Simulation summary

At the GGA-PBEsol level, a (11-20)-oriented surface of hexagonal MoOs (space group #187) (6.9 Å film) shows a workfunction of 4.38 eV.
According to HSE03, an atomically thin sheet of ZrSnS2TeSe (remark: doubtful: the step to a band edge, which was taken from another method's bands, may not hold here) has a workfunction of 5.20 eV.
According to vdW-DF, orthorhombic AuCuSnBi (space group #25) has a mean density of states in a window of roughly ±0.4 eV centred on EF of 0.428 states/eV per atom.
According to GGA-PBEsol, a (11-20)-oriented surface of rhombohedral KNdTe2 (space group #166) (4.6 Å film) has an average nearest-neighbor distance of 3.111 Å, a slab thickness d between the centres of the outermost atoms of 2.541 Å and a smallest interatomic separation of 2.990 Å.
At the GGA-PBEsol level, HgZnSSe (space group P3m1) shows a cell length a of 4.064 Å and a lattice constant c of 6.683 Å.
At the DFT-LDA level, monoclinic ZrTiCl8 (space group #3) shows a volume of 23.6 Å³/atom.
At the LAK level, neutral interstitial H in monoclinic Pb2AlNbO6 (space group #6) (30-atom cell, from the pure elements) (remark: doubtful: it includes the strain energy of another functional's geometry) shows a ΔEf of 1.50 eV.
At the GGA-PBEsol level, an atomically thin sheet of tetragonal SnCuO2 (space group #99) (1 layer) (remark: doubtful) shows a N(EF) of 0.246 states/eV per atom.